Calculated properties

[r²SCAN] SrLa₄Ti₄O₁₅ [P-3c1, trigonal]: high-frequency relative permittivity = 5.52, lowest zone-centre optical mode frequency = 46 1/cm, highest optical phonon frequency for q → 0 including the nonanalytic term = 784 1/cm, mean polar phonon frequency = 122 1/cm
[r²SCAN] CaHfSiO₅ [C2/c, monoclinic]: high-frequency relative permittivity = 3.34, lowest zone-centre optical mode frequency = -51 1/cm, highest optical phonon frequency for q → 0 including the nonanalytic term = 1006 1/cm
[r²SCAN] CaTb₄Si₃O₁₃ [P6₃, hexagonal]: high-frequency relative permittivity = 3.43, wavenumber of the softest optical phonon = 37 1/cm, highest optical phonon frequency for q → 0 including the nonanalytic term = 1045 1/cm, width of the range with a negative dielectric constant within the 770–1250 cm⁻¹ window = 43 1/cm
[HSE06] KNaB2O4 [C2]: high-frequency relative permittivity = 2.25, lowest zone-centre optical mode frequency = 16 1/cm, highest optical phonon frequency for q → 0 including the nonanalytic term = 1580 1/cm
[r²SCAN] MgBeC [P4/nmm, tetragonal]: high-frequency relative permittivity = 7.89, lowest zone-centre optical mode frequency = 298 1/cm, highest optical phonon frequency for q → 0 including the nonanalytic term = 819 1/cm, dielectric factor 1/ε∞ − 1/ε0 in the Fröhlich coupling = 0.0804
[r²SCAN] K2ZrAs2O6 [R-3m]: high-frequency relative permittivity = 3.47, lowest zone-centre optical mode frequency = 57 1/cm, highest optical phonon frequency for q → 0 including the nonanalytic term = 767 1/cm
[r²SCAN] β-tellurium monoiodide [C2/m, monoclinic]: high-frequency relative permittivity = 10.74 [experiment: TeI (α, P-1): electronic permittivity = 12]
[HSE06] Cs₂Ti₆O₁₃ [C2/m, monoclinic]: high-frequency relative permittivity = 4.50, lowest zone-centre optical mode frequency = 62 1/cm, highest optical phonon frequency for q → 0 including the nonanalytic term = 940 1/cm
[r²SCAN] LiAcSbH [P3m1, trigonal]: high-frequency relative permittivity = 10.04, lowest zone-centre optical mode frequency = 104 1/cm, highest optical phonon frequency for q → 0 including the nonanalytic term = 827 1/cm, mean polar phonon frequency = 126 1/cm
[r²SCAN] LaBiNb₂O₈ [P2, monoclinic]: high-frequency relative permittivity = 5.41, lowest zone-centre optical mode frequency = 57 1/cm, highest optical phonon frequency for q → 0 including the nonanalytic term = 801 1/cm, mean polar phonon frequency = 78 1/cm
[r²SCAN] Ba[BO(OH)₂]₂ [C2/m, monoclinic]: high-frequency relative permittivity = 2.47, lowest zone-centre optical mode frequency = 81 1/cm, highest optical phonon frequency for q → 0 including the nonanalytic term = 2941 1/cm
[r²SCAN] Li2WO4 [R-3]: high-frequency relative permittivity = 2.70, wavenumber of the softest optical phonon = 46 1/cm, highest optical phonon frequency for q → 0 including the nonanalytic term = 958 1/cm, dielectric factor 1/ε∞ − 1/ε0 in the Fröhlich coupling = 0.169